{"formula": "beta-NaS", "sg": "No. 194", "case": "biaxial ε∥ = +2%, (0001) plane", "xc": "PBE", "CBM effective mass [m_e]": 0.58}
{"formula": "tetragonal RuPtPd₄Si₆", "sg": "No. 121", "xc": "PET-OMat-S (machine-learned potential)", "atomic volume [Å3/atom]": 16.1}
{"formula": "SnPbSeTe", "case": "two-dimensional crystal", "xc": "HSE06@PBE", "theoretical minimum direct energy gap [eV]": 0.872}
{"formula": "orthorhombic W₃MoSe₈", "sg": "No. 25", "case": "biaxial ε∥ = +2%, (010) plane", "xc": "HSEsol", "theoretical energy band gap [eV]": 1.23}
{"formula": "In2Ga3AlN6", "sg": "P3m1", "xc": "PET-MAD-S 1.6 (machine-learned potential)", "K0 [GPa]": 173}
{"formula": "ScTlSe2", "sg": "R-3m", "case": "-2.4% uniaxial strain along [0001]", "xc": "PBEsol", "atomic volume [Å3/atom]": 24.8}
{"formula": "orthorhombic GeSi₄C₅", "sg": "No. 44", "case": "4 GPa", "xc": "GFN1-xTB (tight binding)", "theoretical energy band gap [eV]": 2.04}
{"formula": "trigonal InGa₂Bi₃", "sg": "No. 156", "case": "biaxial ε∥ = +1.6%, (0001) plane", "xc": "SevenNet-l3i5 (machine-learned potential)", "atomic volume [Å3/atom]": 36.2}